DFT results

Q: What does rigid-ion Morse (force field) give for Ti2AlCuO6 (#146) (-1.5% biaxial strain in the (0001) plane)?
A: The strain energy per atom is 6.289 meV atom⁻¹ and the mean biaxial stress (tension positive) is -7.258 GPa.

Q: What does AM05 give for GaAl3O6 (R3) (-3% uniaxial strain along [0001], other dimensions held) (remark: doubtful: it includes the strain energy of another functional's geometry)?
A: The strain energy per atom is 2.135 meV atom⁻¹.

Task: estimate the SevenNet-l3i5 (machine-learned potential) result for 2H-SiC (#186) (-0.5% uniaxial strain along [11-20]).
Answer: strain energy per atom 0.268 meV atom⁻¹ and uniaxial normal stress (compression negative) -1.630 GPa

Q: What does SevenNet-l3i5 (machine-learned potential) give for SnSb (Pmna) (-2% biaxial strain in the (001) plane)?
A: The strain energy per atom is 5.737 meV atom⁻¹ and the mean biaxial stress (tension positive) is -1.646 GPa.

Q: What does MEAM (force field) give for AlN (#216) (+2% biaxial strain in the (111) plane)?
A: The strain energy per atom is 9.327 meV atom⁻¹ and the mean biaxial stress (tension positive) is 6.975 GPa.

Task: estimate the SevenNet-0 (machine-learned potential) result for Li4TiO4 (Cmcm) (+4.5% shear strain between [001] and [010]).
Answer: strain energy per atom 2.607 meV atom⁻¹ and shear stress τ 1.800 GPa

Q: What does PET-MAD-S 1.6 (machine-learned potential) give for B2 MoW (#221) (-0.75% biaxial strain in the (001) plane)?
A: The strain energy per atom is 1.993 meV atom⁻¹ and the mean biaxial stress (tension positive) is -2.672 GPa.

Q: What does LDA give for In6AlAs4Sb3 (Imm2) (+1% biaxial strain in the (001) plane)?
A: The strain energy per atom is 1.270 meV atom⁻¹ and the mean biaxial stress (tension positive) is 0.701 GPa.

Q: What does PET-OMat-S (machine-learned potential) give for ZrHf3O8 (#115) (-0.8% biaxial strain in the (110) plane)?
A: The strain energy per atom is 1.716 meV atom⁻¹ and the mean biaxial stress (tension positive) is -3.144 GPa.

Task: estimate the GGA-PBE result for Cd2Hg2SeTe3 (R3m) (+1.5% biaxial strain in the (0001) plane, other dimensions held).
Answer: strain energy per atom 3.999 meV atom⁻¹ and mean biaxial stress (tension positive) 1.178 GPa

Task: estimate the PET-OMAD-S (machine-learned potential) result for Cd2Zn6S7Se (P3m1) (+0.8% biaxial strain in the (0001) plane).
Answer: strain energy per atom 1.084 meV atom⁻¹ and mean biaxial stress (tension positive) 1.021 GPa

Task: estimate the PET-MAD-S 1.6 (machine-learned potential) result for NbP (I41md) (+1.5% biaxial strain in the (110) plane).
Answer: strain energy per atom 8.091 meV atom⁻¹ and mean biaxial stress (tension positive) 5.383 GPa

Task: estimate the PET-OMat-S (machine-learned potential) result for GaCl2 (Pnna) (-1.5% biaxial strain in the (001) plane).
Answer: strain energy per atom 0.360 meV atom⁻¹ and mean biaxial stress (tension positive) -0.136 GPa

Q: What does MACE-MPA-0 (machine-learned potential) give for CdSnO3 (C2/m) (-1.2% uniaxial strain along [010])?
A: The strain energy per atom is 1.029 meV atom⁻¹ and the uniaxial normal stress (compression negative) is -1.962 GPa.

Q: What does GGA-PBEsol give for CoNiAl2 (P4/mmm) (+2% biaxial strain in the (001) plane) (remark: doubtful)?
A: The strain energy per atom is 1.802 meV atom⁻¹.

Q: What does LDA give for CdZnO2 (Pmc21) (+3% uniaxial strain along [001])?
A: The strain energy per atom is 3.675 meV atom⁻¹ and the uniaxial normal stress (compression negative) is 3.109 GPa.

Task: estimate the CHGNet 0.3.0 (machine-learned potential) result for hcp Ru (#194) (+2% biaxial strain in the (0001) plane, other dimensions held).
Answer: strain energy per atom 21.68 meV atom⁻¹ and mean biaxial stress (tension positive) 12.26 GPa

Q: What does GGA-PBEsol give for GaInMg3O6 (#160) (-4.5% uniaxial strain along [0001], other dimensions held)?
A: The strain energy per atom is 18.45 meV atom⁻¹ and the uniaxial normal stress (compression negative) is -11.04 GPa.

Q: What does rigid-ion Morse (force field) give for protoenstatite (MgSiO3) (-2.4% biaxial strain in the (001) plane)?
A: The strain energy per atom is 8.548 meV atom⁻¹ and the mean biaxial stress (tension positive) is -5.438 GPa.

Q: What does GGA-PBEsol give for ZnCdMg2O4 (#6) (+0.8% biaxial strain in the (001) plane)?
A: The strain energy per atom is 0.683 meV atom⁻¹ and the mean biaxial stress (tension positive) is 1.203 GPa.

Q: What does SevenNet-0 (machine-learned potential) give for Pt3Fe (#123) (-0.8% uniaxial strain along [001])?
A: The strain energy per atom is 0.278 meV atom⁻¹ and the uniaxial normal stress (compression negative) is -0.753 GPa.

Task: estimate the SevenNet-0 (machine-learned potential) result for TiHfSr2O6 (#123) (-2% uniaxial strain along [100]).
Answer: strain energy per atom 4.052 meV atom⁻¹ and uniaxial normal stress (compression negative) -4.905 GPa

Q: What does Vashishta (force field) give for SiO2 (#180) (+1% uniaxial strain along [11-20])?
A: The strain energy per atom is 0.296 meV atom⁻¹ and the uniaxial normal stress (compression negative) is 0.672 GPa.

Q: What does SevenNet-l3i5 (machine-learned potential) give for Pb6SeTe5 (#164) (-1% uniaxial strain along [11-20])?
A: The strain energy per atom is 0.438 meV atom⁻¹ and the uniaxial normal stress (compression negative) is -0.406 GPa.